Calculated properties

With r²SCAN50, we obtain for NaO (sodium peroxide) (#187) a theoretical band gap of 7.25 eV. With HSE, we obtain for SnSeO5 (C2/c) a theoretical band gap of 3.78 eV. Calculations on PdPtNi2Si4 (Pm) with r²SCAN yield a theoretical band gap of 0.00 eV. Calculations on Mo₂ReSSe₅ (#8) with HISS yield a theoretical band gap of 0.00 eV.